At the r2SCAN meta-GGA level, the (104) surface of MnFe3Al4 (P4/mmm) shows a workfunction of 4.6 eV. According to DFT-LDA, the (010) facet of ScSe5 (Cmcm) has a workfunction of 5.7 eV. At the r2SCAN+rVV10 level, the (411) facet of Hg8In (I4/mmm) shows a workfunction of 4.3 eV. At the r2SCAN meta-GGA level, the (010) facet of Sc3AsS2 (Immm) shows a workfunction of 3.0 eV. At the r2SCAN meta-GGA level, the (201) surface of Hf2Ni2Si3 (C2/m) (no spin) shows a workfunction of 4.5 eV. According to r2SCAN meta-GGA, the (110) facet of Ti2WPd (Fm-3m) has a workfunction of 4.4 eV. At the r2SCAN meta-GGA level, the (111) facet of Pr12Ni6Zn (Im-3) (spin polarization neglected) shows a workfunction of 3.0 eV. According to r2SCAN meta-GGA, the (001) surface of ZrMoSi (Pnma) has a workfunction of 4.1 eV. At the r2SCAN+rVV10 level, the (11-20) surface of HoIr3Ge7 (R-3c) shows a workfunction of 4.2 eV. At the r2SCAN meta-GGA level, the (110) facet of Nb3Cu (P4/nmm) shows a workfunction of 4.5 eV. According to DFT (PBEsol), the (201) facet of SrLa3Te4 (Cmmm) has a workfunction of 2.9 eV. At the r2SCAN meta-GGA level, the (30-31) facet of Mg3Ag (P63/mmc) shows a workfunction of 3.9 eV. At the r2SCAN meta-GGA level, the (114) facet of Tc2Fe3Ga3 (Immm) shows a workfunction of 4.6 eV. At the r2SCAN meta-GGA level, the (012) surface of CaRhIn4 (Pmma) shows a workfunction of 4.0 eV. According to r2SCAN+rVV10, the (012) facet of Sc2NiAs (P21/m) has a workfunction of 3.7 eV. According to r2SCAN meta-GGA, the (211) facet of A15 Nb3Ir has a workfunction of 4.0 eV. At the r2SCAN meta-GGA level, the (010) surface of Sc7Si2Te2 (Imm2) shows a workfunction of 3.7 eV. At the r2SCAN meta-GGA level, the (111) facet of LaZnGe2 (P21/m) shows a workfunction of 3.9 eV. At the r2SCAN meta-GGA level, the (010) facet of Zr6CuO (P-1) shows a workfunction of 3.4 eV. According to r2SCAN meta-GGA, the (010) facet of HfMoO4 (Cmmm) has a workfunction of 4.1 eV. At the r2SCAN meta-GGA level, the (0001) surface of Zr6N (P-31m) shows a workfunction of 4.3 eV. According to r2SCAN meta-GGA, the (130) facet of Ti4GaN2 (Cmcm) has a workfunction of 3.8 eV. According to r2SCAN meta-GGA, the (102) surface of Tb2Mg (I4/mmm) has a workfunction of 3.3 eV. According to r2SCAN meta-GGA, the (100) facet of YTa2N4 (Pnma) has a workfunction of 2.7 eV. According to r2SCAN meta-GGA, the (210) facet of MnCoP (Pnma) has a workfunction of 4.5 eV. According to r2SCAN meta-GGA, the (210) facet of Ta5Mn3 (P-4m2) has a workfunction of 4.1 eV. According to r2SCAN meta-GGA, the (110) facet of Zr4Cu3 (I4/mmm) has a workfunction of 3.7 eV. At the r2SCAN meta-GGA level, the (11-20) surface of Sr3WN3 (P63/m) shows a workfunction of 1.7 eV. According to r2SCAN meta-GGA, the (101) facet of Y2ReC2 (Pnma) has a workfunction of 3.3 eV. At the r2SCAN meta-GGA level, the (0001) facet of YHf3N4 (R-3m) shows a workfunction of 3.6 eV. At the r2SCAN meta-GGA level, the (012) facet of Sr2Au5Zn5 (Pmmm) shows a workfunction of 3.3 eV. According to r2SCAN meta-GGA, the (111) surface of La2ZnSb4 (P-4m2) has a workfunction of 3.7 eV.